La2Zn4SnGe3 (C222), In substituting for Ge (4-fold site), 1 in 9 / PBEsol / density of states N(E) averaged over approximately E_F ± 0.4 eV 0.408 states/eV per atom
Nb2TiMoC4 (I-4m2) / HSE06 / density of states N(E) averaged over approximately E_F ± 0.4 eV 0.343 states/eV per atom
La2SnGe2 (P4/mbm), Sb substituting for Sn, 1 in 6 / HISS / density of states N(E) averaged over approximately E_F ± 0.4 eV 0.347 states/eV per atom
Ni7Pd3 (P-6m2, hexagonal) / mBEEF / density of states N(E) averaged over approximately E_F ± 0.4 eV 0.980 states/eV per atom / spin polarization near E_F -53.41 % / maximum site-projected spin moment 0.995 μ_B
Pd3MgP (P-1, triclinic), neutral Pd on the P site (Pd_P), supercell size: 30 atoms / optPBE-vdW / density of states N(E) averaged over approximately E_F ± 0.4 eV 0.412 states/eV per atom
SnAl4Pt3La2 (P-4m2, tetragonal), neutral Al vacancy (V_Al) (site 3 of 3), supercell size: 30 atoms / PBEsol / density of states N(E) averaged over approximately E_F ± 0.4 eV 0.642 states/eV per atom
MoSi2-type PdTi2 (I4/mmm, tetragonal) / r2SCAN / density of states N(E) averaged over approximately E_F ± 0.4 eV 0.692 states/eV per atom
PtIr2Zr (P4/mmm, tetragonal), neutral Pt on the Ir site (Pt_Ir), supercell size: 32 atoms / PBEsol / density of states N(E) averaged over approximately E_F ± 0.4 eV 0.533 states/eV per atom